Calculated properties

Formula	Symmetry	Case	Method	Surface energy per unit area [J/m2]
HfPt2Se5Te	Cm	(010) facet, 7.5 Å film	DFT (PBEsol)	0.87